Relaxed structures from a DFT study of an O vacancy near the interface of SiO2 on 4H-SiC(1-100)

They can include metastable forms and reference structures, such as a clean host or a free molecule. Learned potentials proposed many of the starting structures, and made any amorphous part.

A periodic cell (C160H8O137Si224, charge +1, net moment 1 μB), relaxed in HSE06:
529
Lattice="12.3112 10.0772 0 -12.3112 10.0772 0 -0.1149 0.7693 25.09" pbc="T T T"
Si -4.681 5.158 0.201
Si 4.53 5.275 0.181
C -4.543 7.064 0.207
C 7.767 7.066 0.206
C -7.701 7.187 0.172
C 1.495 7.18 0.244
C 4.613 7.189 0.159
H -9.269 10.025 0.188
H 3.044 10.028 0.185
Si -4.684 15.237 0.193
Si 4.531 15.35 0.186
Si 1.483 5.291 0.329
Si 1.485 15.368 0.329
C 1.496 17.258 0.254
Si -1.558 5.14 0.37
C -1.565 7.031 0.372
Si -1.558 15.22 0.365
C -1.566 17.112 0.374
Si 3.031 2.782 1.135
C -3.153 4.538 1.148
Si -9.249 7.759 1.144
Si -6.139 7.765 1.065
Si 3.063 7.76 1.134
Si 6.171 7.766 1.062
Si -6.211 12.763 1.148
Si 3.032 12.859 1.135
C -6.233 14.649 1.059
C -3.155 14.615 1.139
C 6.079 14.65 1.065
Si -0.01 2.647 1.175
Si -3.119 2.693 1.244
C -0.005 4.533 1.191
C 3.039 4.676 1.195
Si -3.092 7.751 1.207
Si -0.026 7.756 1.189
Si 9.218 7.753 1.208
C -9.261 9.627 1.212
C -6.138 9.649 1.175
C -3.113 9.648 1.196
C -0.07 9.635 1.206
C 3.051 9.628 1.207
C 9.2 9.65 1.196
C 6.175 9.65 1.174
Si -0.011 12.722 1.17
Si -3.121 12.77 1.239
Si 6.103 12.765 1.152
C -0.006 14.61 1.187
C 3.04 14.752 1.197
Si -0.027 17.835 1.192
C -0.07 19.713 1.21
C 1.536 2.085 2.045
Si -7.712 10.277 2.033
Si 1.506 10.269 2.05
Si 4.6 10.278 2.031
C -7.756 12.176 2.014
C 1.534 12.161 2.04
C 4.557 12.176 2.014
C -1.561 2.078 2.088
Si -10.805 10.269 2.054
Si -4.641 10.263 2.1
Si -1.582 10.26 2.106
Si 7.672 10.264 2.101
Si 10.73 10.261 2.109
C -4.674 12.16 2.077
C -1.563 12.154 2.081
C 7.64 12.16 2.08
Si -6.194 5.215 2.884
Si -3.123 5.21 2.928
Si 6.115 5.215 2.879
C -6.155 7.114 2.864
C -0.019 7.1 2.95
C 3.06 7.138 2.924
C 6.154 7.114 2.86
Si -3.126 15.287 2.921
C 3.06 17.214 2.93
Si -0.022 5.2 2.959
Si 3.051 5.251 2.956
C -3.096 7.106 2.958
Si -0.023 15.276 2.955
Si 3.052 15.327 2.958
C -3.098 17.183 2.957
C -0.02 17.177 2.951
Si -1.562 2.703 3.845
Si 1.52 2.707 3.824
C -4.66 4.593 3.811
C -1.575 4.591 3.829
C 4.591 4.6 3.812
Si -4.64 7.734 3.818
Si -1.556 7.731 3.842
Si 1.519 7.747 3.827
Si 7.67 7.735 3.815
Si -7.7 7.751 3.789
Si 4.61 7.752 3.785
C -10.805 9.635 3.832
C -7.71 9.64 3.813
C 1.506 9.634 3.828
C 4.602 9.64 3.811
Si -7.735 12.786 3.803
Si -4.655 12.782 3.833
Si -1.564 12.78 3.838
Si 1.519 12.783 3.82
Si 4.577 12.786 3.803
Si 7.659 12.783 3.837
C -4.663 14.67 3.806
C -1.578 14.667 3.821
C 1.517 14.673 3.848
C 4.592 14.677 3.813
Si -1.557 17.808 3.841
Si 1.519 17.823 3.829
C 1.519 4.596 3.852
C -4.637 9.622 3.856
C -1.568 9.619 3.862
C 7.675 9.622 3.856
C 10.743 9.62 3.864
Si -0.024 0.185 4.728
C -0.022 2.083 4.72
Si -9.258 10.262 4.703
Si -6.182 10.264 4.711
Si -3.102 10.258 4.736
Si -0.024 10.261 4.725
Si 3.054 10.262 4.7
Si 6.13 10.265 4.71
Si 9.211 10.26 4.738
C -9.261 12.158 4.707
C -6.195 12.157 4.694
C -3.106 12.156 4.719
C -0.024 12.158 4.713
C 3.05 12.157 4.702
C 6.118 12.158 4.695
C 9.207 12.157 4.725
Si -4.645 5.227 5.591
Si -1.566 5.226 5.605
Si 1.512 5.228 5.623
Si 4.594 5.229 5.585
C -7.707 7.125 5.577
C -4.636 7.118 5.596
C -1.557 7.116 5.617
C 1.517 7.121 5.612
C 4.603 7.125 5.574
C 7.673 7.119 5.593
Si -4.647 15.304 5.585
Si -1.568 15.303 5.596
Si 1.512 15.305 5.618
Si 4.595 15.305 5.586
C -1.558 17.194 5.613
C 1.517 17.199 5.612
Si -3.096 2.708 6.495
Si -0.029 2.709 6.49
C -3.098 4.597 6.489
C -0.033 4.598 6.511
C 3.059 4.598 6.503
Si -9.247 7.743 6.482
Si -6.172 7.746 6.473
Si -3.097 7.744 6.493
Si -0.025 7.743 6.506
Si 3.063 7.745 6.48
Si 6.138 7.748 6.469
C -9.261 9.633 6.484
C -6.177 9.634 6.483
C -3.093 9.632 6.506
C -0.025 9.631 6.501
C 3.051 9.632 6.48
C 6.136 9.634 6.483
C 9.22 9.634 6.508
Si -9.264 12.784 6.474
Si -6.183 12.783 6.457
Si -3.097 12.784 6.487
Si -0.03 12.786 6.481
Si 3.047 12.784 6.469
Si 6.13 12.783 6.458
C -6.187 14.67 6.467
C -3.102 14.673 6.48
C -0.038 14.675 6.497
C 3.058 14.675 6.497
C 6.127 14.671 6.467
Si -3.097 17.823 6.488
Si -0.025 17.822 6.503
C -0.024 19.71 6.504
Si 4.592 10.264 7.35
C -7.718 12.157 7.33
C -4.643 12.158 7.349
C 4.593 12.158 7.324
C -1.554 2.092 7.403
C 1.504 2.083 7.367
Si -10.8 10.265 7.378
Si -7.719 10.261 7.353
Si -4.636 10.265 7.366
Si -1.556 10.267 7.392
Si 1.511 10.265 7.373
Si 7.677 10.268 7.368
Si 10.757 10.27 7.398
C -1.557 12.167 7.392
C 1.501 12.159 7.355
C 7.669 12.16 7.353
C -6.161 7.12 8.244
C 6.148 7.121 8.24
Si -6.181 15.307 8.228
Si 6.129 15.305 8.232
Si -3.094 5.231 8.265
Si -0.04 5.229 8.292
Si 3.062 5.228 8.284
C -3.092 7.123 8.272
C -0.03 7.12 8.297
C 3.065 7.12 8.269
Si -3.093 15.31 8.254
Si -0.043 15.308 8.276
Si 3.059 15.304 8.279
C -3.093 17.203 8.264
C -0.032 17.201 8.289
C 3.066 17.199 8.27
Si 1.493 2.7 9.132
C -4.647 4.599 9.095
Si -7.685 7.735 9.137
Si -4.63 7.75 9.147
Si 4.625 7.739 9.13
Si 7.681 7.756 9.137
C -7.712 9.62 9.122
C -4.627 9.636 9.138
C 4.598 9.62 9.118
C 7.686 9.639 9.14
Si -7.71 12.785 9.075
Si -4.639 12.788 9.109
Si 1.491 12.78 9.119
Si 4.599 12.788 9.071
Si 7.67 12.789 9.117
C -4.647 14.675 9.089
C 1.494 14.671 9.147
Si -1.553 2.717 9.188
C -1.573 4.609 9.222
C 1.506 4.591 9.169
C 4.617 4.598 9.173
Si 1.52 7.747 9.154
Si -1.574 7.751 9.188
C -10.805 9.636 9.162
C -1.551 9.64 9.173
C 1.505 9.633 9.157
C 10.764 9.644 9.179
Si -1.553 12.795 9.174
C -1.577 14.688 9.204
C 4.615 14.676 9.164
Si -1.574 17.832 9.18
Si 1.519 17.825 9.15
C -9.248 12.13 9.919
C 3.058 12.13 9.901
C 6.114 12.153 9.95
Si -9.246 10.228 10.009
Si 3.063 10.236 10.002
Si -6.176 10.265 9.982
Si -3.092 10.276 10.034
Si 6.133 10.273 9.979
Si 9.222 10.28 10.041
C -6.194 12.15 9.951
C -3.11 12.16 10.008
C 9.202 12.162 10.02
C -0.006 2.104 10.118
Si -0.022 10.275 10.078
C -0.011 12.18 10.098
Si -0.018 20.354 10.091
Si -4.654 5.237 10.839
Si -4.644 15.324 10.824
Si 1.494 5.24 10.931
C -7.641 7.121 10.923
C -4.624 7.137 10.931
C 1.531 7.128 10.941
C 4.666 7.119 10.918
C 7.684 7.141 10.918
Si 1.488 15.321 10.912
C 1.524 17.213 10.929
Si 4.673 5.231 10.971
Si -1.586 5.261 11.026
C -1.592 7.154 11.004
Si -1.579 15.345 11.004
Si 4.656 15.303 10.971
C -1.595 17.238 10.989
Si -9.262 12.777 11.608
Si 3.042 12.789 11.593
C -6.165 9.684 11.75
C 6.138 9.686 11.743
Si -6.216 12.758 11.691
Si 6.072 12.76 11.699
C 3.042 14.675 11.732
C -3.182 4.567 11.784
C 3.073 4.586 11.783
Si 3.12 7.718 11.762
Si -6.131 7.806 11.819
Si -0.023 7.766 11.816
Si 6.176 7.817 11.797
C -9.232 9.578 11.801
C 3.072 9.581 11.794
C -3.091 9.701 11.822
C 9.224 9.703 11.832
Si -3.087 12.768 11.77
Si 9.215 12.765 11.789
C -6.082 14.631 11.849
C -3.174 14.649 11.761
C 6.215 14.632 11.845
Si 3.116 17.775 11.77
Si -0.023 17.85 11.804
Si -0.011 2.755 11.93
C -0.027 4.651 11.944
Si -3.137 7.824 11.873
C -0.023 9.631 11.878
Si -0.009 12.845 11.906
C -0.041 14.74 11.923
Si -3.137 17.906 11.859
C -0.012 19.717 11.896
Si -7.703 10.267 12.641
Si 4.596 10.292 12.639
C 1.616 12.15 12.627
C -7.771 12.178 12.587
C -4.692 12.203 12.623
C 4.517 12.178 12.576
C 7.606 12.205 12.626
C -1.571 2.089 12.722
C 1.632 2.069 12.661
Si -10.736 10.229 12.705
Si -4.654 10.333 12.66
Si 1.557 10.25 12.671
Si 7.647 10.339 12.653
C -1.569 12.178 12.694
Si -1.559 10.308 12.771
Si 10.757 10.291 12.804
O -3.61 4.944 13.135
O -3.569 15.024 13.128
O 3.313 6.947 13.235
O 3.289 17.007 13.223
O -0.036 7.097 13.319
O -0.062 17.198 13.305
Si 2.988 5.381 13.436
O -5.938 7.512 13.447
O 6.355 7.489 13.421
Si 2.993 15.416 13.437
O -3.353 7.575 13.503
Si -5.095 14.523 13.477
Si 7.158 14.526 13.506
O -3.369 17.643 13.483
Si 0.101 5.505 13.63
Si 0.087 15.604 13.611
H -1.648 2.485 13.743
H -1.64 12.563 13.72
O 2.154 2.582 13.941
O 2.117 12.619 13.909
O -4.976 12.921 13.864
O 7.316 12.915 13.864
H 4.635 9.837 14.043
H -7.666 9.844 14.055
Si -8.527 12.78 14.115
Si 3.756 12.861 14.106
O 1.602 5.241 14.215
O -4.713 9.731 14.175
O 7.586 9.723 14.161
O -10.58 9.752 14.246
O 1.662 9.796 14.22
O 1.568 15.333 14.177
Si -4.672 8.103 14.327
Si 7.619 8.097 14.293
O -1.563 9.867 14.346
O 4.001 14.482 14.313
O 4.102 4.469 14.448
O 10.788 9.817 14.379
O -5.673 5.129 14.839
O -0.892 5.078 14.821
O -5.646 15.195 14.838
O -0.91 15.231 14.823
O -8.108 12.142 15.497
O 4.165 12.151 15.471
Si 5.298 5.031 15.648
O 2.589 7.782 15.721
Si 1.633 9.087 15.66
Si 1.746 19.096 15.685
O 2.764 17.828 15.753
O -4.704 7.821 15.918
O 7.556 7.797 15.868
O 0.127 8.588 15.948
Si -1.225 9.475 15.881
Si -1.193 19.454 15.911
O 0.217 18.641 15.984
O 4.802 6.458 16.098
O -1.319 3.07 16.439
Si -0.995 4.654 16.379
O -1.258 13.233 16.437
Si -0.909 14.809 16.383
Si 6.097 15.228 16.357
O 5.04 16.457 16.442
O -2.438 8.731 16.598
O -2.409 18.641 16.587
Si 3.831 7.583 16.728
Si -8.344 7.506 16.827
O -10.006 10.109 16.768
O 2.203 10.14 16.762
O -0.872 10.755 16.773
O -6.935 13.98 16.796
O 11.367 10.656 16.852
Si -8.135 12.876 16.948
Si 4.211 12.902 16.904
O 5.51 13.83 16.915
O 4.534 9.038 16.965
O 2.906 3.772 17.117
O -2.204 5.424 17.093
O -7.681 8.997 17.081
O 2.992 13.928 17.134
O 0.531 15.025 17.124
O 0.427 4.878 17.161
O -4.908 5.274 17.246
Si -3.865 8.346 17.241
Si 8.418 8.259 17.183
O -2.071 15.577 17.183
Si -0.688 2.004 17.482
Si -0.62 12.155 17.454
O 0.876 2.359 17.707
Si -8.693 10.116 17.731
Si 3.548 10.159 17.679
O 0.938 12.508 17.698
Si 1.476 3.853 17.868
O 7.755 9.561 17.945
O -8.064 11.616 17.939
O 4.185 11.628 17.908
Si 1.561 13.996 17.854
Si -3.539 5.517 18.009
O -4.608 9.607 17.986
O 3.285 7.082 18.162
O -3.903 17.037 18.185
O 3.243 17.179 18.22
O -3.653 7.128 18.324
Si -2.945 15.742 18.549
O -1.322 2.174 18.945
O -1.278 12.261 18.912
O -3.672 14.304 18.968
O -3.469 4.346 19.145
O 3.204 9.565 19.143
O -9.086 9.584 19.202
O 1.78 4.261 19.392
O 1.801 14.383 19.399
Si 3.339 7.99 19.517
Si -4.346 10.165 19.52
Si 7.996 10.163 19.472
Si -8.982 7.998 19.568
O 9.563 9.737 19.613
O -2.769 9.771 19.628
O -4.504 11.814 19.807
O 7.875 11.829 19.753
O 4.802 7.737 20.13
O -7.517 7.726 20.169
Si -3.842 13.295 20.269
Si 8.517 13.302 20.309
O 2.067 7.598 20.4
O -0.622 8.18 20.351
O 6.982 9.294 20.447
O -0.629 18.238 20.367
Si -1.074 2.168 20.548
O -5.334 9.273 20.493
Si -1.071 12.264 20.516
O 2.062 17.704 20.462
Si -1.668 9.379 20.743
Si -1.665 19.444 20.751
Si 1.177 4.328 20.895
Si 1.189 14.41 20.893
O 0.148 3.092 21.045
O 0.39 5.744 21.041
O -0.833 10.744 21.027
O 11.496 10.722 21.033
O -2.463 12.902 21.026
O 0.152 13.177 21.032
O -2.456 2.78 21.108
Si 0.61 7.354 21.051
Si -6.229 8.028 21.092
Si 6.086 8.053 21.057
O 0.396 15.82 21.069
Si 0.602 17.426 21.084
O -5.403 6.643 21.262
O 6.917 6.674 21.252
O 7.749 14.236 21.433
O -4.553 14.271 21.398
O 2.409 4.138 21.96
O -2.638 8.957 21.953
O 9.659 8.972 21.957
O 2.415 14.208 21.965
Si -4.526 5.619 22.175
Si -4.527 15.717 22.164
O -3.09 6.409 22.353
O -3.091 16.5 22.358
O -6.843 8.317 22.548
O 5.46 8.349 22.508
O 0.654 7.897 22.557
O 0.625 17.978 22.588
Si -2.942 7.871 23.076
O -9.377 8.975 23.14
O 2.936 8.986 23.135
Si -2.952 17.962 23.08
Si 2.733 4.504 23.507
Si 2.738 14.581 23.508
Si -7.841 8.924 23.635
Si 4.475 8.934 23.621
O -4.993 5.447 23.731
Si 1.407 8.791 23.651
O -11.547 10.302 23.703
O 0.754 10.295 23.693
O -5 15.532 23.718
Si 1.406 18.87 23.663
O 4.083 5.414 23.764
O -7.334 10.482 23.752
O 4.982 10.49 23.752
O 4.089 15.49 23.769
O 1.451 5.417 23.923
O -4.309 8.224 23.923
O 7.988 8.232 23.921
O -1.819 10.942 23.911
O 10.498 10.947 23.913
O -4.661 10.971 23.881
O 7.655 10.977 23.882
O 1.459 15.498 23.923
H -1.621 15.573 24.044
H -1.624 5.488 24.051
O -1.665 8.095 24.054
O -1.678 18.187 24.06
Si -0.326 1.037 24.585
O 2.855 3.261 24.58
Si -0.33 11.11 24.58
Si -6.135 11.188 24.572
Si 6.181 11.192 24.572
Si -3.24 11.28 24.622
Si 9.076 11.284 24.623
O 2.857 13.337 24.582
O -0.089 2.652 24.788
O -0.092 12.726 24.783
O -6.352 12.794 24.763
O 5.965 12.798 24.765
O -3.228 12.9 24.83
O 9.089 12.903 24.835
